{"formula": "MgNiO3", "sg": "R-3", "xc": "MACE-MPA-0 (machine-learned potential)", "B0 [GPa]": 155}
{"formula": "Ag2ZnSiTe4", "sg": "I-4", "xc": "PET-OMat-S (machine-learned potential)", "E_f [eV per atom]": -0.20}
{"formula": "Al5AsSe4", "sg": "Immm", "xc": "HSE06", "near-Fermi-level density of states (DOS, window half-width ≈ 0.4 eV) [states/eV per atom]": 0.292}
{"formula": "Cr2Ta4C3", "sg": "P3m1", "case": "W at the Ta position (WTa) (site 4 of 4), 1 out of 16", "xc": "GAM", "remark": "doubtful: it includes the strain energy of another functional's geometry", "energy of substitution [eV]": 0.66}
{"formula": "Cd5SSe2Te2(010)", "sg": "Cm", "case": "8.8 Å slab", "xc": "PBEsol+D3", "E_vac − E_VBM [eV]": 5.59}
{"formula": "Ga4Ag3InS8", "sg": "P4/m", "xc": "r²SCAN", "E_f [eV per atom]": -0.58}
{"formula": "AuTlS2", "sg": "P4/mbm", "case": "Si substituting for Tl, 1 in 8", "xc": "r²SCAN", "energy of substitution [eV]": 3.37}
{"formula": "Nb2Li2Se3S", "sg": "P3m1", "xc": "GGA-PBEsol", "elastic tensor component C13 [GPa]": 38.35, "elastic tensor component C33 [GPa]": 113.8, "elastic tensor component C44 [GPa]": 47.42, "Poisson's ratio νH in the Hill approximation": 0.216, "polycrystalline longitudinal sound velocity [km/s]": 5.081, "isotropic aggregate VS [km/s]": 3.058}